First-principles data

Crystal & Symmetry & Case & Theory & Remark & Result \\
\hline
Ir(111) with 0.25 ML of O in fcc hollows, (2×2) & - & band of the rock of CH2 bonded to C and Ir (mixed with the skeletal bend at C bonded to three C and Ru; one mode per cell) at the reacting site after the step Ru(EtCp)2 → C14H17Ru* + H* (Ru(EtCp)2 dissociates at a C-H bond of an ethyl's CH3), 1.0 nm² cell & r²SCAN+rVV10 & such values missed their lab check in r2SCAN+rVV10; the product may have lower forms & harmonic normal-mode frequency 649 cm⁻¹ \\
hydroxylated m-HfO$_2$($\bar{1}$11) (2.3 terminal OH and 2.3 μ-OH per nm²) & - & band of the bend of OH bonded to two Hf (the lower in wavenumber of 2 such; one mode per cell) at the reacting site before the step OH* + MeSO3H → O3SMe* + H2O, 1.3 nm² cell & r²SCAN+rVV10 & such values missed their lab check in r2SCAN+rVV10 & harmonic normal-mode frequency 943 cm⁻¹; vibrational wavenumber in the harmonic approximation with hydrogen exchanged for deuterium 686 cm⁻¹ \\
hydroxylated α-cristobalite SiO$_2$(101) (single silanols, 4.9 OH/nm²) & - & band of the O-H stretch of weakly hydrogen-bonded OH bonded to Si (the lower in wavenumber of 2 such; one mode per cell) at the reacting site before the step Hf-O-H* + AlMe3 → Hf-O-AlMe2* + CH4 (earlier: HfCl4 binds at O-H and loses Cl as HCl, then H2O replaces the grafted group's Cl with OH, releasing HCl (three times)), 1.6 nm² cell & PBEsol & such values missed their lab check in r2SCAN+rVV10 & harmonic normal-mode frequency 3479 cm⁻¹ \\
wurtzite GaN & P63mc & B on Ga's site next to interstitial N, charge -1, Cs symmetry, local vibrational mode: the 5th highest of 10 & r2SCAN & may lie within the host's longitudinal optical band & mode frequency (harmonic) 760 cm⁻¹; harmonic vibrational frequency with the defect's ¹¹B replaced by ¹⁰B 763 cm⁻¹; harmonic wavenumber after ¹⁴N → ¹⁵N isotopic substitution at the defect N atom 758 cm⁻¹ \\
Si(100)-(2×1):H with one H bonded to each Si of every dimer & - & band of the C-H stretch of CH bonded to two C and Si (one mode per cell) at the reacting site after the step Si-H* + CoCp2 → Si-C5H5* + CoH(C5H5), 1.2 nm² cell & r²SCAN+rVV10 & the product may have lower forms & harmonic normal-mode frequency 3042 cm⁻¹; 0→1 transition wavenumber (Morse oscillator estimate) 2912 cm⁻¹; vibrational wavenumber in the harmonic approximation with hydrogen exchanged for deuterium 2238 cm⁻¹ \\
h-boron nitride & - & C$_{\mathrm{B}}$-Va$_{\mathrm{B}}$, at the measured lattice, charge 0, Cs symmetry, local vibrational mode: the only one, mainly a stretch of N-C & PBEsol & may lie within the host's longitudinal optical band & mode frequency (harmonic) 1547 cm⁻¹ \\
indium phosphide (InP) & - & P$_{\mathrm{i}}$ center, charge 0, Cs symmetry, local vibrational mode: the 3rd highest of 3 found about its light atoms, mostly of atoms other than the defect's P, in a phonon gap & RPBE at r²SCAN's lattice & its lab check passed, but had no case like this & ω$_{harm}$ (64-site cell, 1 k-point) 254 cm⁻¹ \\
bare Ge(100), with buckled dimers (p(2×2)) & - & gain peak (mostly the umbrella of CH3 bonded to N) in the infrared difference spectrum (after less before, reacting groups only, field normal to the surface, 20 cm-1 line width) of the step Hf(NEtMe)4 → Hf(NEtMe)3* + NEtMe*, 1.3 nm² cell & r²SCAN+rVV10 & the product may have lower forms & harmonic normal-mode frequency 1423 cm⁻¹ \\
ordered Hf$_{0.5}$Zr$_{0.5}$O$_2$ & Pc & N$_{\mathrm{O}}$-Y$_{\mathrm{Zr}}$, polar orthorhombic phase, Hf and Zr in alternate (001) planes, charge +1, at a 3-fold site of O, C1 symmetry, local vibrational mode: the only one, mainly a stretch of O-N & RPBE at r²SCAN's lattice & its lab check passed, but had no case like this & mode frequency (harmonic) 1022 cm⁻¹ \\
β-Si$_3$N$_4$(0001) with surface densities of 6.0 nm⁻² for NH$_2$ and 6.0 nm⁻² for NH & - & band of the wag of NH2 bonded to Hf and Si (the 2nd highest in wavenumber of 3 such; one mode per cell) at the reacting site before the step N-H* + N-HfCl3* → (N)2HfCl2* + HCl (earlier: HfCl4 binds at N-H and loses Cl as HCl), 1.5 nm² cell & PBEsol & such values missed their lab check in r2SCAN+rVV10 & harmonic normal-mode frequency 881 cm⁻¹ \\
beta-silicon carbide & - & B$_{\mathrm{C}}$-H$_{\mathrm{i}}$, 3C polytype, charge 0, C2v symmetry, local vibrational mode: the 2nd highest of 3, a bend or wag of H across its bond to B & RPBE at r²SCAN's lattice & - & mode frequency (harmonic) 1575 cm⁻¹ \\
a-InGaZnO$_4$ surface at a coverage of 6.9 OH/nm² & - & band of the O-H stretch of OH bonded to two Ga (one mode per cell) at the reacting site after the step O-GaMe2* + H2O → O-GaMe(OH)* + CH4 (earlier: GaMe3 binds at O-H and loses Me as CH4), 1.2 nm² cell & rev-vdW-DF2 & such values missed their lab check in r2SCAN+rVV10; one small patch, and a learned potential made the glass; the product may have lower forms & harmonic normal-mode frequency 3680 cm⁻¹ \\
pristine (010) face of beta-Ga$_2$O$_3$ & - & band of the torsion of CH3 bonded to Si (mixed with the rock of CH3 bonded to Si; one mode per cell) at the reacting site after the step SiMe3(NMe2) → SiMe3* + NMe2*, 1.4 nm² cell & r²SCAN+rVV10 & such values missed their lab check in r2SCAN+rVV10; the product may have lower forms; less sure, as it couples to atoms that were held & harmonic normal-mode frequency 320 cm⁻¹; vibrational wavenumber in the harmonic approximation with hydrogen exchanged for deuterium 258 cm⁻¹ \\
Cu(111) with no preadsorbed species & - & band of the bend of CH bonded to two C and Cu (mixed with the bend of CH bonded to two C and Ru; the 6th highest in wavenumber of 8 such; one mode per cell) at the reacting site after the step RuCp2 → Ru(C5H5)* + C5H5*, 0.9 nm² cell & r²SCAN+rVV10 & such values missed their lab check in r2SCAN+rVV10; the product may have lower forms & harmonic normal-mode frequency 812 cm⁻¹ \\
Ru(0001) with no preadsorbed species & - & band of the rock of CH3 bonded to three Ru (2 modes per cell) at the reacting site after the step NMe2* → NMe* + CH3* (earlier: NMe2 is adsorbed alone), 1.0 nm² cell & rev-vdW-DF2 & such values missed their lab check in r2SCAN+rVV10; the product may have lower forms & intensity-weighted mean harmonic frequency 454 cm⁻¹ \\
aluminum nitride (AlN) & - & B$_{\mathrm{Al}}$-Ge$_{\mathrm{Al}}$, charge +1, Cs symmetry, local vibrational mode: the 2nd highest of 2, in a phonon gap & r2SCAN & its lab check passed, but had no case like this & mode frequency (harmonic) 596 cm⁻¹; harmonic vibrational frequency with the defect's ¹¹B replaced by ¹⁰B 600 cm⁻¹ \\
hydroxylated α-Al$_2$O$_3$(0001) (15.3 bridging OH/nm²) & - & band of the symmetric Si-Cl stretch of Cl bonded to Si (mixed with the motion of the slab's own bonds; skeletal bend at Al bonded to six O; one mode per cell) at the reacting site after the step O-H* + Si(nPr)Cl3 → O-Si(nPr)Cl2* + HCl, 1.4 nm² cell & rev-vdW-DF2 & such values missed their lab check in r2SCAN+rVV10; the product may have lower forms; less sure, as it couples to atoms that were held & harmonic normal-mode frequency 421 cm⁻¹ \\
CuAu-I ordered In$_{0.5}$Ga$_{0.5}$As & - & Be$_{\mathrm{Ga}}$-Si$_{\mathrm{In}}$, In and Ga in alternate (001) planes (the real alloy is mostly random), charge 0, C1 symmetry, local vibrational mode: the highest of 6 & HSE06 at r²SCAN's lattice & - & ω$_{harm}$ (64-site cell, 1 k-point) 473 cm⁻¹ \\
Mo(110) with no preadsorbed species & - & band of the symmetric W-F stretch of F bonded to Mo and W (one mode per cell) at the reacting site before the step WF4* → WF3* + F* (earlier: WF6 dissociates at its bond to F, then the fragment gives F to the face), 1.1 nm² cell & r²SCAN+rVV10 & such values missed their lab check in r2SCAN+rVV10 & harmonic normal-mode frequency 526 cm⁻¹ \\
ZB ZnS(110) at a coverage of 1 H$_2$S per top-layer Zn (2/3 as H$_2$S*, 1/3 as SH* + H*) & - & band of the wag of SH2 bonded to Zn (mixed with the rock of SH2 bonded to Zn; the lower in wavenumber of 2 such; 2 modes per cell) at the reacting site before the step S-H* + HfCl4 → S-HfCl3* + HCl, 1.2 nm² cell & rev-vdW-DF2 & - & intensity-weighted mean harmonic frequency 511 cm⁻¹ \\